Calculations on a single Ni adatom on monolayer MoS$_{2}$ under 3% of biaxial tension with HSE06+D3(BJ)//r²SCAN+rVV10 (remark: the same calculation in r2SCAN+rVV10 missed its lab check on metal adatoms; D3's coefficients switch near this geometry) yield an atomic adsorption energy with respect to the isolated atom (negative means binding) of -2.529 eV.
Calculations on a lone Au adatom on an octahedrally coordinated (1T) HfS$_{2}$ monolayer with rev-vdW-DF2 (remark: the same calculation in r2SCAN+rVV10 missed its lab check on metal adatoms) yield an atomic adsorption energy with respect to the isolated atom (negative means binding) of -1.218 eV.
Calculations on a single Co adatom on Al(111) with Zn in a quarter of its top layer with RPBE (remark: the same calculation in r2SCAN+rVV10 missed its lab check on metal adatoms; the adatom is metastable, as it's lower once it enters or rearranges the surface; functionals disagree on its spin; the added element's arrangement is assumed) yield an atomic adsorption energy with respect to the isolated atom (negative means binding) of -3.171 eV.
With rev-vdW-DF2, we obtain for a single Re adatom on bare θ-TaN(0001), ending in Ta (remark: the same calculation in r2SCAN+rVV10 missed its lab check on metal adatoms) an atomic adsorption energy with respect to the isolated atom (negative means binding) of -7.132 eV.
Calculations on a Mn monomer on Ta(100) with r²SCAN+rVV10 (remark: this method missed its lab check on metal adatoms; functionals disagree on its spin) yield an atomic adsorption energy with respect to the isolated atom (negative means binding) of -3.351 eV.
Calculations on a W monomer on Hf(0001) with RPBE (remark: the same calculation in r2SCAN+rVV10 missed its lab check on metal adatoms; the program warned about an electronic state; functionals disagree on its spin; the slab's magnetism may be an artefact) yield an atomic adsorption energy with respect to the isolated atom (negative means binding) of -4.905 eV.
With r²SCAN+rVV10, we obtain for a Mn monomer on Nb(110) (remark: this method missed its lab check on metal adatoms) an atomic adsorption energy with respect to the isolated atom (negative means binding) of -3.058 eV.
Calculations on a lone Ni adatom on an octahedrally coordinated (1T) ZrS$_{2}$ monolayer with HSE06+D3(BJ)//r²SCAN+rVV10 (remark: the same calculation in r2SCAN+rVV10 missed its lab check on metal adatoms) yield an atomic adsorption energy with respect to the isolated atom (negative means binding) of -3.598 eV.
With HSE06+D3(BJ)//r²SCAN+rVV10, we obtain for a single Re adatom on Si(111), with one F on each top Si atom (remark: the same calculation in r2SCAN+rVV10 missed its lab check on metal adatoms; the adatom is metastable, as it's lower once it enters or rearranges the surface; D3's coefficients switch near this geometry; an idealized termination) an atomic adsorption energy with respect to the isolated atom (negative means binding) of -3.166 eV.
Calculations on a single Au atom adsorbed on the Ag(111) surface at a biaxial tensile strain of 1.5% with RPBE (remark: the same calculation in r2SCAN+rVV10 missed its lab check on metal adatoms) yield an atomic adsorption energy with respect to the isolated atom (negative means binding) of -2.180 eV.
With r²SCAN+rVV10, we obtain for an Al monomer on W(100) (remark: this method missed its lab check on metal adatoms; the program warned about an electronic state; the slab's magnetism may be an artefact) an atomic adsorption energy with respect to the isolated atom (negative means binding) of -5.253 eV.
With r²SCAN+rVV10, we obtain for a S monomer on Cu(100) (remark: not checked against measurements) an atomic adsorption energy with respect to the isolated atom (negative means binding) of -5.282 eV.
With rev-vdW-DF2, we obtain for one H adatom on the clean monoclinic ZrO$_{2}$($\bar{1}$11) surface (remark: not checked against measurements) an atomic adsorption energy with respect to the isolated atom (negative means binding) of -1.527 eV.
Calculations on a S monomer on Au(111) with RPBE (remark: not checked against measurements) yield an atomic adsorption energy with respect to the isolated atom (negative means binding) of -3.300 eV.
With HSE06+D3(BJ)//r²SCAN+rVV10, we obtain for a single Au adatom on monolayer MoTe2 (remark: the same calculation in r2SCAN+rVV10 missed its lab check on metal adatoms) an atomic adsorption energy with respect to the isolated atom (negative means binding) of -1.381 eV.
With RPBE, we obtain for a P monomer on Mg(0001) (remark: not checked against measurements) an atomic adsorption energy with respect to the isolated atom (negative means binding) of -3.539 eV.
With r²SCAN+rVV10, we obtain for a single In adatom on Pd(100) (remark: this method missed its lab check on metal adatoms; the slab's magnetism may be an artefact) an atomic adsorption energy with respect to the isolated atom (negative means binding) of -4.414 eV.
With RPBE, we obtain for S_1 on clean NiAl(110) (remark: not checked against measurements) an atomic adsorption energy with respect to the isolated atom (negative means binding) of -4.342 eV.
With rev-vdW-DF2, we obtain for a single Mn adatom on graphene under 3% of biaxial tension (remark: the same calculation in r2SCAN+rVV10 missed its lab check on metal adatoms; a closer site of lower spin may have been missed) an atomic adsorption energy with respect to the isolated atom (negative means binding) of -0.394 eV.
With rev-vdW-DF2, we obtain for one Sn atom adsorbed on the bare (0001) surface of α-Al$_{2}$O$_{3}$ (remark: the same calculation in r2SCAN+rVV10 missed its lab check on metal adatoms) an atomic adsorption energy with respect to the isolated atom (negative means binding) of -1.990 eV.
Calculations on a single Co adatom on Ru(0001) with W in a quarter of its top layer with RPBE (remark: the same calculation in r2SCAN+rVV10 missed its lab check on metal adatoms; the added element's arrangement is assumed) yield an atomic adsorption energy with respect to the isolated atom (negative means binding) of -3.684 eV.
With r²SCAN+rVV10, we obtain for a single W adatom on the Mo(110) surface whose outermost layer is one-quarter Ge (remark: this method missed its lab check on metal adatoms; the added element's arrangement is assumed) an atomic adsorption energy with respect to the isolated atom (negative means binding) of -5.609 eV.
With PBEsol, we obtain for a lone Mn adatom on 1.5% biaxially compressed Ir(111) (remark: the same calculation in r2SCAN+rVV10 missed its lab check on metal adatoms) an atomic adsorption energy with respect to the isolated atom (negative means binding) of -4.131 eV.
Calculations on a single Mg adatom on Zr(0001) with PBEsol (remark: the same calculation in r2SCAN+rVV10 missed its lab check on metal adatoms) yield an atomic adsorption energy with respect to the isolated atom (negative means binding) of -1.983 eV.
With rev-vdW-DF2, we obtain for Si_1 on clean RuO$_{2}$(110) (remark: not checked against measurements) an atomic adsorption energy with respect to the isolated atom (negative means binding) of -5.598 eV.
Calculations on a W monomer on Ti(0001) with r²SCAN+rVV10 (remark: this method missed its lab check on metal adatoms; functionals disagree on its spin) yield an atomic adsorption energy with respect to the isolated atom (negative means binding) of -5.482 eV.
With rev-vdW-DF2, we obtain for a single Pt adatom on monolayer h-BN under 3% of biaxial tension (remark: the same calculation in r2SCAN+rVV10 missed its lab check on metal adatoms) an atomic adsorption energy with respect to the isolated atom (negative means binding) of -2.015 eV.
With r²SCAN+rVV10, we obtain for a single Mo atom adsorbed on the Pt(111) surface at 1/4 ML I coverage (remark: this method missed its lab check on metal adatoms; functionals disagree on its spin; the slab's magnetism may be an artefact; the added element's arrangement is assumed) an atomic adsorption energy with respect to the isolated atom (negative means binding) of -5.438 eV.
Calculations on Pd/NiSi(010) (single adatom, clean surface, Pnma setting with b shortest) with RPBE (remark: the same calculation in r2SCAN+rVV10 missed its lab check on metal adatoms; the thin slab distorts; the surface is metastable, as it has a lower form) yield an atomic adsorption energy with respect to the isolated atom (negative means binding) of -4.034 eV.
With HSE06+D3(BJ)//r²SCAN+rVV10, we obtain for a single Ni adatom on monolayer 1T-PtSe2 (remark: the same calculation in r2SCAN+rVV10 missed its lab check on metal adatoms) an atomic adsorption energy with respect to the isolated atom (negative means binding) of -1.620 eV.
With r²SCAN+rVV10, we obtain for a Hf monomer on Re(0001) (remark: this method missed its lab check on metal adatoms) an atomic adsorption energy with respect to the isolated atom (negative means binding) of -6.878 eV.
Calculations on F_1 on clean InAs(110) with PBEsol (remark: not checked against measurements) yield an atomic adsorption energy with respect to the isolated atom (negative means binding) of -3.664 eV.